Simulation summary

Crystal & Symmetry & Functional & Result \\
\hline
rhombohedral Zr2VW & R-3m & MACE-MPA-0 (machine-learned potential) & shear modulus (VRH average) 30.86 GPa; E_Hill 85.59 GPa; C11 164.7 GPa; C12 103.8 GPa; C13 108.3 GPa; C33 161.0 GPa \\
monoclinic MnFe2Co3 & P2/m & MEAM (force field) & shear modulus (VRH average) 70.53 GPa; E_Hill 189.4 GPa; Poisson's ratio (Hill) 0.343; polycrystalline longitudinal sound velocity 5.974 km/s; speed of sound (shear waves, polycrystal) 2.923 km/s; θD from elastic constants 432.9 K \\
tetragonal TlGa2AlAs4 & I-42m & DFT-PBEsol & shear modulus (VRH average) 35.03 GPa; E_Hill 88.59 GPa; C11 93.46 GPa; C12 46.54 GPa; C13 46.99 GPa; C33 96.11 GPa \\
rhombohedral HfTiWC2 & R3m & SevenNet-0 (machine-learned potential) & shear modulus (VRH average) 89.96 GPa; E_Hill 242.7 GPa; C11 379.1 GPa; C12 171.2 GPa; C13 223.8 GPa; C33 441.3 GPa \\
triclinic Cu2Pb3GeAs6 & P1 & MACE-MPA-0 (machine-learned potential) & shear modulus (VRH average) 12.90 GPa; E_Hill 35.61 GPa; ω_max(Γ) of the simulation cell 230.5 cm⁻¹; E_mix (ref. CuGe2As3 and CuPb2As3, both Cc) 9.565 meV/atom; Poisson's ratio (Hill) 0.380; polycrystalline longitudinal sound velocity 3.185 km/s \\
Ag3SO4F & P-43m & SevenNet-0 (machine-learned potential) & shear modulus (VRH average) 2.27 GPa; E_Hill 6.70 GPa; C11 53.82 GPa; C12 52.92 GPa; C44 5.57 GPa; Poisson's ratio (Hill) 0.479 \\
CoPtNi2 & P4/mmm & SevenNet-0 (machine-learned potential) & shear modulus (VRH average) 63.85 GPa; E_Hill 173.9 GPa; C11 261.4 GPa; C12 194.9 GPa; C13 181.4 GPa; C33 253.2 GPa \\
tetragonal AlPdAu6 & I4/mmm & PET-OMat-S (machine-learned potential) & shear modulus (VRH average) 15.70 GPa; E_Hill 45.31 GPa; C11 150.1 GPa; C12 137.8 GPa; C13 121.6 GPa; C33 140.7 GPa \\
GaB3N4 & Cm & PET-OMAD-S (machine-learned potential) & shear modulus (VRH average) 203.5 GPa; E_Hill 497.4 GPa; ω_max(Γ) of the simulation cell 1041 cm⁻¹; E_mix (ref. GaN and BN, both P63mc) 316.3 meV/atom; Poisson's ratio (Hill) 0.222; Vickers hardness (empirical model) 30.73 GPa \\
Mg2ZrCu & I4/mmm & PET-OMat-S (machine-learned potential) & shear modulus (VRH average) 35.54 GPa; E_Hill 90.50 GPa; C11 109.3 GPa; C12 43.03 GPa; C13 52.86 GPa; C33 84.58 GPa \\
rhombohedral Ti2W5 & R-3m & PET-MAD-S 1.6 (machine-learned potential) & shear modulus (VRH average) 87.87 GPa; E_Hill 230.7 GPa; C11 328.6 GPa; C12 151.7 GPa; C13 139.0 GPa; C33 329.4 GPa \\
rhombohedral Ti2Ta3 & R-3m & SevenNet-0 (machine-learned potential) & shear modulus (VRH average) 8.80 GPa; E_Hill 25.88 GPa; C11 161.5 GPa; C12 144.5 GPa; C13 143.3 GPa; C33 167.6 GPa \\
hexagonal LiBeAs & P63mc & PET-OMAD-S (machine-learned potential) & shear modulus (VRH average) 59.63 GPa; E_Hill 138.0 GPa; C11 154.9 GPa; C12 45.17 GPa; C13 17.72 GPa; C33 138.2 GPa \\
monoclinic Cd2Si2Bi3Sb & C2 & SevenNet-l3i5 (machine-learned potential) & shear modulus (VRH average) 6.71 GPa; E_Hill 18.87 GPa; Poisson's ratio (Hill) 0.407; polycrystalline longitudinal sound velocity 2.623 km/s; speed of sound (shear waves, polycrystal) 1.040 km/s; θD from elastic constants 107.8 K \\
KAgBiCl6 & C2 & PET-MAD-S 1.6 (machine-learned potential) & shear modulus (VRH average) 4.64 GPa; E_Hill 12.57 GPa; Poisson's ratio (Hill) 0.353; polycrystalline longitudinal sound velocity 2.467 km/s; speed of sound (shear waves, polycrystal) 1.175 km/s; θD from elastic constants 125.0 K \\
tetragonal BeMgZn2Te4 & P-42m & MACE-MPA-0 (machine-learned potential) & shear modulus (VRH average) 19.73 GPa; E_Hill 52.11 GPa; ω_max(Γ) of the simulation cell 428.9 cm⁻¹; E_mix (ref. BeZn3Te4 and BeMg3Te4, both P-43m) 13.74 meV/atom; Poisson's ratio (Hill) 0.320; polycrystalline longitudinal sound velocity 3.940 km/s \\
rhombohedral LaPdGaSn & R3m & PET-OMAD-S (machine-learned potential) & shear modulus (VRH average) 27.83 GPa; E_Hill 74.40 GPa; C11 139.2 GPa; C12 68.45 GPa; C13 58.29 GPa; C33 76.58 GPa \\
KLiTe & P-6m2 & optPBE-vdW & shear modulus (VRH average) 12.32 GPa; E_Hill 30.35 GPa; C11 46.76 GPa; C12 14.11 GPa; C13 6.00 GPa \\
BaYAuTe3 & Cmcm & MACE-MPA-0 (machine-learned potential) & shear modulus (VRH average) 14.46 GPa; E_Hill 38.06 GPa; Poisson's ratio (Hill) 0.316; polycrystalline longitudinal sound velocity 2.793 km/s; speed of sound (shear waves, polycrystal) 1.448 km/s; θD from elastic constants 151.4 K \\
Ta5Cr & P4/mmm & MACE-MPA-0 (machine-learned potential) & shear modulus (VRH average) 55.74 GPa; E_Hill 154.3 GPa; C11 319.6 GPa; C12 196.7 GPa; C13 169.5 GPa; C33 296.9 GPa \\
tetragonal MgZrRuRh & P4mm & PET-OMat-S (machine-learned potential) & shear modulus (VRH average) 65.06 GPa; E_Hill 168.5 GPa; C11 244.7 GPa; C12 102.2 GPa; C13 77.02 GPa; C33 234.5 GPa \\
Ba2AuSb & Fm-3m & DFT (r2SCAN) & shear modulus (VRH average) 18.21 GPa; E_Hill 46.47 GPa; C11 68.40 GPa; C12 17.65 GPa; C44 14.55 GPa \\
LaZr3N4 & Cmmm & MACE-MPA-0 (machine-learned potential) & shear modulus (VRH average) 113.0 GPa; E_Hill 284.9 GPa; Poisson's ratio (Hill) 0.261; polycrystalline longitudinal sound velocity 6.957 km/s; speed of sound (shear waves, polycrystal) 3.959 km/s; θD from elastic constants 550.4 K \\
triclinic MgCdZnTe3 & P1 & MACE-MPA-0+D3(BJ) (machine-learned potential) & shear modulus (VRH average) 14.00 GPa; E_Hill 38.00 GPa; Poisson's ratio (Hill) 0.358; polycrystalline longitudinal sound velocity 3.542 km/s; speed of sound (shear waves, polycrystal) 1.668 km/s; θD from elastic constants 175.7 K \\
Fe2Zn2OTe3 & C222 & PET-OMat-S (machine-learned potential) & shear modulus (VRH average) 11.49 GPa; E_Hill 31.49 GPa; Poisson's ratio (Hill) 0.371; polycrystalline longitudinal sound velocity 3.101 km/s; speed of sound (shear waves, polycrystal) 1.405 km/s; θD from elastic constants 166.1 K \\
monoclinic SrZrAs2O8 & C2/m & DFT-PBEsol & shear modulus (VRH average) 34.16 GPa; E_Hill 84.26 GPa; ω_max(Γ) of the simulation cell 920.9 cm⁻¹; Poisson's ratio (Hill) 0.233; polycrystalline longitudinal sound velocity 4.823 km/s; speed of sound (shear waves, polycrystal) 2.844 km/s \\
cubic BaRaCaSO6 & F-43m & PET-MAD-S 1.6 (machine-learned potential) & shear modulus (VRH average) 84.38 GPa; E_Hill 207.5 GPa; C11 229.5 GPa; C12 77.29 GPa; C44 90.39 GPa; Poisson's ratio (Hill) 0.230 \\
monoclinic SrZn2F6 & C2/m & SevenNet-l3i5+D3(BJ) (machine-learned potential) & shear modulus (VRH average) 21.83 GPa; E_Hill 58.45 GPa; Poisson's ratio (Hill) 0.339; polycrystalline longitudinal sound velocity 4.692 km/s; speed of sound (shear waves, polycrystal) 2.316 km/s; θD from elastic constants 313.4 K \\
hexagonal SrPdGa & P-6m2 & SevenNet-l3i5 (machine-learned potential) & shear modulus (VRH average) 12.53 GPa; E_Hill 34.90 GPa; C11 88.03 GPa; C12 70.67 GPa; C13 41.32 GPa; C33 50.67 GPa \\
cubic Mo7Ir & Pm-3 & PET-MAD-S 1.6 (machine-learned potential) & shear modulus (VRH average) 98.76 GPa; E_Hill 257.0 GPa; C11 418.7 GPa; C12 113.7 GPa; C44 73.30 GPa; Poisson's ratio (Hill) 0.301 \\
monoclinic Zn2HgSe2Te & Cm & DFT (LDA) & shear modulus (VRH average) 20.67 GPa; E_Hill 55.42 GPa; Poisson's ratio (Hill) 0.341; polycrystalline longitudinal sound velocity 3.581 km/s; speed of sound (shear waves, polycrystal) 1.760 km/s; θD from elastic constants 199.7 K \\
TiCoCuAl & Pmmm & PET-OMat-S (machine-learned potential) & shear modulus (VRH average) 57.58 GPa; E_Hill 152.4 GPa; Poisson's ratio (Hill) 0.324; polycrystalline longitudinal sound velocity 5.951 km/s; speed of sound (shear waves, polycrystal) 3.039 km/s; θD from elastic constants 429.6 K \\